Simulation summary

We ran DFT (r2SCAN) on Na2GeCl4 in Cmmm, No. 65 (remark: doubtful) and found that its electron effective mass is 0.73 m_0.
We ran LAK on KMg3ZnPAs2 in Pmm2 and found that its electron effective mass is 0.28 m_0.
When KInO2 in Pna21 is calculated with TM, the electron effective mass is 0.34 m_0.
When Au2Rb4HCl in P2/m, No. 10 is calculated with DFT (PBEsol), the electron effective mass is 0.52 m_0.
We ran TM on In2Ge2ScGaS6 in C2, No. 5 and found that its electron effective mass is 0.59 m_0.
When AgAlSiS4 in I-4 is calculated with SCAN, the electron effective mass is 0.37 m_0.
We ran AK13 on Cd2Ge2PAs3 in C2 and found that its electron effective mass is 0.08 m_0.
When CdAlNO in Pmc21 is calculated with r²SCAN+D3(BJ)-ATM, the electron effective mass is 0.24 m_0.
We ran DFT (PBEsol) on HgPbSnO2Cl2 in Cm, No. 8 and found that its electron effective mass is 0.52 m_0.
When InCaO6I in P312, No. 149 is calculated with r²SCAN+D3(BJ)-ATM, the electron effective mass is 0.48 m_0.
We ran DFT (PBEsol) on AgKTe in P4/nmm, No. 129 and found that its electron effective mass is 0.12 m_0.
We ran optPBE-vdW on Zn2MgSe3 in I-4m2, No. 119 and found that its electron effective mass is 0.12 m_0.
We ran hybrid DFT (HSE06) on Ga3Cd3As3SeS2 in Cm, No. 8 and found that its electron effective mass is 0.07 m_0.
We ran DFT (r2SCAN) on BiSeO in I4/mmm, No. 139 and found that its electron effective mass is 0.28 m_0.
We ran optPBE-vdW on SrAl2P2 in P63/mmc and found that its electron effective mass is 0.35 m_0.
We ran DFT (PBEsol) on ScYGeO5 in C2/c, No. 15 and found that its electron effective mass is 0.44 m_0.
We ran DFT (r2SCAN) on Au2MgGeS2Se2 in C2, No. 5 (remark: doubtful) and found that its electron effective mass is 0.35 m_0.
When Al2STe2 in Imm2, No. 44 is calculated with DFT-LDA (remark: doubtful), the electron effective mass is 0.34 m_0.
When Sc2O2S in P-3m1, No. 164 is calculated with mBJ, the electron effective mass is 0.89 m_0.
When In4TeSe2S in Cm, No. 8 is calculated with r²SCAN+D3(BJ), the electron effective mass is 0.14 m_0.
We ran DFT (PBEsol) on Zn4CaTe5 in I-4m2, No. 119 and found that its electron effective mass is 0.11 m_0.
When CaMg5Bi4 in P-3m1 is calculated with mBEEF (remark: doubtful: the gap is so narrow that the bands may be inverted), the electron effective mass is 0.23 m_0.
When TiZr2S3H3I3 in Cm, No. 8 is calculated with r²SCAN+D3(BJ)-ATM, the electron effective mass is 1.24 m_0.
When ZnSn2Mg3O6 in Pm, No. 6 is calculated with r²SCAN+rVV10, the electron effective mass is 0.52 m_0.